orthorhombic Ag₂CdBr₂Cl₂ (space group Pmn2₁, orthorhombic) was studied in r2SCAN+rVV10, where its conduction-band density-of-states effective mass equals 0.34 mₑ, its effective density of states for electrons at T = 300 K equals 5e+18 cm⁻³, its splitting between the lowest and second-lowest conduction bands equals 1.73 eV, its valence-band hole effective mass equals 1.9 mₑ, its mh* (DOS) equals 3.3 mₑ and its Nv at 300 K equals 1.5e+20 cm⁻³.

Within r2SCAN+U+rVV10, K2WCl6 (space group C2/m) is found to have a conduction-band density-of-states effective mass of 4.2 mₑ, an effective density of states for electrons at T = 300 K of 2.1e+20 cm⁻³, a spacing of the two lowest conduction bands in the spin channel of the CBM of 0.94 eV, a valence-band hole effective mass of 3.7 mₑ, a mh* (DOS) of 3.4 mₑ and a Nv at 300 K of 1.6e+20 cm⁻³.

GdH3 (space group P-3c1) was studied in r²SCAN, where its conduction-band density-of-states effective mass equals 0.49 mₑ, its effective density of states for electrons at T = 300 K equals 8.7e+18 cm⁻³, its spacing of the two lowest conduction bands in the spin channel of the CBM equals 0.86 eV, its valence-band hole effective mass equals 0.45 mₑ, its mh* (DOS) equals 0.46 mₑ and its Nv at 300 K equals 7.8e+18 cm⁻³.

Within r2SCAN+rVV10, monoclinic Zn₄MnTe₅ (space group Cm, monoclinic) is found to have a conduction-band density-of-states effective mass of 2.0 mₑ, an effective density of states for electrons at T = 300 K of 7.3e+19 cm⁻³, a spacing of the two lowest conduction bands in the spin channel of the CBM of 0.06 eV, a valence-band hole effective mass of 0.66 mₑ, a mh* (DOS) of 1.2 mₑ and a Nv at 300 K of 3.4e+19 cm⁻³.